We ran MGGAC on rocksalt AgCl [Fm3̄m, No. 225] and found that its calculated widest DOS gap near the Fermi level E_F is 1.748 eV and its calculated E_gap (HOMO-LUMO) is 1.748 eV. When it is measured, the band gap is 3.27 eV (indirect).

We ran HSE06 on the Hf₂TiNi₂(001) surface [Immm, No. 71] (4.2 Å film) (remark: doubtful: it includes the strain energy of another functional's geometry) and found that its specific surface energy is 2.4 J/m².

We ran r2SCAN+rVV10 on Si_{N} (site 1 of 3) in InGa₅N₃As₃ [P3m1, No. 156] (1 in 12) (remark: doubtful: the moment doesn't fit the electron count, so bands are partly filled on this k-mesh) and found that its M_tot per cell is 0.734 μB and its maximum local spin moment is 0.085 μB.

We ran r2SCAN on Cs₂Cu₃HfF₁₂ [R3̄m, No. 166] (remark: not the ground state) and found that its maximum local spin moment is 0.797 μB.

We ran PBEsol on the Hf₂Au₃(100) surface [P4/nmm, No. 129] (5.3 Å film) and found that its mean density of states in a window of roughly ±0.2 eV centred on E_F is 0.807 states/eV per atom.

We ran r2SCAN on Ir₂Cu₃ [R3̄m, No. 166] and found that its formation energy per atom is 0.1 eV per atom.

When a free-standing 2D crystal of W₂Se₃Te [P2/m, No. 10] (2 layers) is calculated with r2SCAN+D3(BJ), the electron affinity χ is 3.4 eV.

We ran r2SCAN on the Zr₄AuIn₃(110) surface [P4/mmm, No. 123] (8.8 Å film) and found that its calculated VBM–CBM gap is 0.0 eV.

When Zn_{Au} (q = 0) in Ni₂AuZn [P4/mmm, No. 123] (32-atom cell) is calculated with r2SCAN, the average outward displacement of the defect's nearest neighbors is -0.048 Å and the displacement d_max of the most displaced host atom is 0.066 Å.

When LaAgSeSO₈ [P3m1, No. 156] is calculated with r2SCAN, the average electron effective mass is 0.63 m₀.

When Ta_{W} in Mg₃WO₆ [P2₁/c, No. 14] (1 in 4) is calculated with HSE06, the calculated widest DOS gap near the Fermi level E_F is 3.967 eV, the calculated E_gap (HOMO-LUMO) is 0.239 eV, the M_tot per cell is 1 μB and the maximum local spin moment is 0.261 μB.

We ran r2SCAN on a free-standing 2D crystal of Hf₂SSe₃ [P2/m, No. 10] (1 layer) and found that its hole effective mass m_h* harmonically averaged over directions is 0.204 m₀.

When Li substituting for Pd in Zr2PdAl3 [P63/mmc] (1 in 6) is calculated with mBEEF (remark: doubtful: it includes the strain energy of another functional's geometry), the substitution energy is 2.2 eV.

When the Cu₂HgSnS₄(110) surface [Pmn2₁, No. 31] (10.1 Å film) is calculated with r2SCAN+SOC (remark: doubtful: it includes the strain energy of another functional's geometry), the specific surface energy is 0.3 J/m².

We ran MACE-MPA-0 (machine-learned potential) on Pd_{Ni} in NiZnAs [F4̄3m, No. 216] (1 in 8) and found that its substitution energy is -0.2 eV.

When Zr substituting for Ti in TiVO3 [R-3] (1 in 8) is calculated with PBEsol, the M_tot per cell is 0.000 μB and the maximum local spin moment is 1.575 μB.

We ran r2SCAN on Vac_{Cs} (q = 0) (13-fold site) in Cs₃Na₃As₂ [R3̄m, No. 166] (32-atom cell, from the pure elements) and found that its energy of formation is 1.5 eV.

When the T-YNbO₄(001) surface (8.2 Å film) is calculated with HSE06, the electron affinity χ is 2.9 eV.

We ran rVV10 on P_{S} (site 4 of 4) in VSn₃S₄Te₄ [P3m1, No. 156] (1 in 12) (remark: doubtful: the cells may differ in a second way, such as a distortion that only some of them made, so their differences needn't come from the stated change) and found that its substitution energy is 1.6 eV.

We ran r2SCAN on Vac_{Pb} (q = 0) (next to 5 Se and 1 Te) in Pb₅CdSe₃Te₃ [P1, No. 1] (24-atom cell) and found that its calculated widest DOS gap near the Fermi level E_F is 1.210 eV and its calculated E_gap (HOMO-LUMO) is 0.000 eV.

When the MgBe₂P₂(112̄0) surface [P3̄m1, No. 164] (5.4 Å film) is calculated with BLYP, the E_vac − E_VBM is 4.7 eV.

When Si_{As} in Na₃AsSe₃ [R3c, No. 161] (1 in 4) is calculated with r2SCAN, the M_tot per cell is 0.999 μB and the maximum local spin moment is 0.213 μB.

We ran mBEEF on a (001) slab of ZrTaSi (about 7 Å thick (on the ordered crystal's own axes)) and found that its work function is 3.1 eV.

When As substituting for Sb (site 1 of 2) in In6AlP5Sb2 [P1] (1 in 4) is calculated with r2SCAN+D3(BJ) (remark: doubtful: it includes the strain energy of another functional's geometry), the substitution energy is -0.5 eV.

We ran rVV10 on a free-standing 2D crystal of Mo₄ReS₈Se₂ [Cm, No. 8] (1 layer) (remark: doubtful: the average over energy may be far from the value at the Fermi level itself, and can even change the other way) and found that its mean density of states in a window of roughly ±0.2 eV centred on E_F is 0.601 states/eV per atom.

When the Pb₅Sn₂S₇(001) surface [P1̄, No. 2] (9.2 Å film) is calculated with HSE12s, the calculated VBM–CBM gap is 1.1 eV.

When Sr2AgZn [Pm] is calculated with HSE06, the volume is 33 A^3/atom.

We ran PBEsol on Ba₂ScO₄ [I4/mmm, No. 139] and found that its formation energy per atom is -2.8 eV per atom.

When Si_{P} (site 2 of 3) in In₃Ga₄P₃As₄ [Cm, No. 8] (1 in 9) is calculated with HSE06, the calculated E_gap (HOMO-LUMO) is 0.000 eV.

We ran PET-OMat-S (machine-learned potential) on Ti_{In} (site 1 of 2) in YScInN₃ [C2, No. 5] (1 in 6) and found that its substitution energy is -3.4 eV.

When Nb₃Ag₂ [I4/mmm, No. 139] is calculated with PBEsol, the mean density of states in a window of roughly ±0.2 eV centred on E_F is 0.650 states/eV per atom, the VRH shear modulus G is 63.38 GPa, the Hill-averaged Young's modulus is 168.4 GPa, the elastic stiffness constant C11 is 234.8 GPa, the elastic stiffness constant C12 is 141.8 GPa and the elastic stiffness constant C13 is 121.2 GPa.

When Vac_{Cl} (q = 0) (site 3 of 4) in Li₃CuCl₄ [R3m, No. 160] (32-atom cell) is calculated with HSE06, the calculated E_gap (HOMO-LUMO) is 1.056 eV, the M_tot per cell is 1 μB and the maximum local spin moment is 0.014 μB.